optB88-vdW run on TiPt3Se8 (space group No. 164) finished: DOS within ~0.4 eV of E_F = 0.275 states/eV per atom
HSE run on La2Rh3ZnSi4 (space group No. 115) finished: DOS within ~0.4 eV of E_F = 0.494 states/eV per atom
HSE run on ScCu8Sn3 (space group No. 156), neutral Sn antisite on the Cu site (site 2 of 4), 36 atoms/cell finished: DOS within ~0.4 eV of E_F = 0.286 states/eV per atom
GGA-PBEsol run on Fe15Ni (space group No. 221) finished: DOS within ~0.4 eV of E_F = 0.999 states/eV per atom, spin polarization near the Fermi level = 13.80 %, maximum site-projected spin moment = 2.324 μ_B
MVS run on rhombohedral Bi (space group R-3m) (remark: doubtful) finished: DOS within ~0.4 eV of E_F = 0.086 states/eV per atom
MS2 run on TiIrRh2 (space group P4/mmm) finished: DOS within ~0.4 eV of E_F = 0.775 states/eV per atom
GGA-PBEsol run on Zr3Ge2 (space group P4/mbm), Hf substituting for Zr (4-fold site), 1 in 18 finished: DOS within ~0.4 eV of E_F = 0.699 states/eV per atom
vdW-DF3-opt2 run on TaRu3IrCo3 (space group No. 115), neutral Ir-site vacancy, 32 atoms/cell finished: DOS within ~0.4 eV of E_F = 1.288 states/eV per atom
GGA-PBEsol run on HfV2Ga4 (space group No. 139), neutral Ga-site vacancy, 28 atoms/cell finished: DOS within ~0.4 eV of E_F = 0.584 states/eV per atom
rVV10 run on Ti2Pt2Se7Te (space group Pm), Fe substituting for Pt (next to 5 Se and 1 Te), 1 in 4 finished: DOS within ~0.4 eV of E_F = 0.541 states/eV per atom, spin polarization near the Fermi level = -16.28 %, net magnetic moment of the simulation cell (spin only) = 1.633 μ_B, maximum site-projected spin moment = 1.530 μ_B
GGA-PBEsol run on MnGa4 (space group R-3m), Ta substituting for Mn, 1 in 6 finished: DOS within ~0.4 eV of E_F = 0.338 states/eV per atom, spin polarization near the Fermi level = 6.34 %, net magnetic moment of the simulation cell (spin only) = 0.638 μ_B, maximum site-projected spin moment = 0.831 μ_B
rev-vdW-DF2 run on RuNiCu (space group No. 156) finished: DOS within ~0.4 eV of E_F = 1.192 states/eV per atom